Simulation summary

Crystal	Space group	Case	measured	Method	Remark	Result
RuNi4	R-3m	-	-	DFT-PBEsol	-	density of electronic states g(E) within roughly 0.2 eV on either side of the Fermi level 1.698 states/eV per atom; spin polarisation of the electronic states near the Fermi level -45.76 %; largest local spin magnetic moment μ_spin 0.622 μ_B
GaPtYSr	Amm2	using the CaYPtGa cell parameters	-	DFT-HSE06	-	calculated band gap 0.00 eV
Ga4InCuTe8	P-42m	-	-	DFT-PBEsol	-	enthalpy of formation -0.26 eV per atom
TlNa2PSe4	I-42m	pressure: 4 GPa	-	AK13	-	mean high-frequency relative permittivity 4.990; polarization-averaged long-wavelength refractive index 2.234; birefringence (ne − no) 0.109
AuWTi	P-3m1	-	-	DFT-PBEsol	-	enthalpy of formation -0.10 eV per atom
AlGaInN3	P3m1	pressure: 5 GPa	-	PET-MAD-S 1.6+D3(BJ) (machine-learned potential)	-	V/N 12.0 A^3/atom
Pb4GeTe5	I4/mmm	-	-	DFT-r2SCAN	-	V/N 33.4 A^3/atom
Al3AgY3Ge2	P-62m	-	-	PET-MAD-S 1.6 (machine-learned potential)	-	enthalpy of formation -0.70 eV per atom
ScYAl2N4	P2/m	-	-	DFT (LDA)	-	calculated band gap 0.48 eV
Pb5Se3Te2	Immm	-	-	DFT-r2SCAN	without LO-TO splitting	highest optical phonon frequency at Γ 139 cm^-1
Hg2Te2Se3S	Cm	biaxial ε∥ = +1.5%, (001) plane	-	r2SCAN+D4	-	calculated minimum direct band gap 0.729 eV
BaSrPtI	P21/m	-	-	DFT-HSE06	-	lowest optical phonon frequency at Γ (imaginary shown as negative) 39.73 cm^-1
rubidium tetrafluoromanganate(II)	I4/mmm	-	-	HISS	-	total magnetic moment per atom 0.00 Bohr magnetons per atom
Cs3OI	Pm-3m	using the Rb3OI cell parameters	-	N12	-	calculated band gap 0.61 eV
AgMgRbTe2	I-4m2	under uniaxial strain of +1% in the [001] direction, other dimensions fixed	-	DFT-r2SCAN	-	static k value 10.6
chalcopyrite AIS	I-42d	-	band gap = 1.87 eV (tetragonal chalcopyrite)	DFT-HSE06	-	calculated band gap 1.52 eV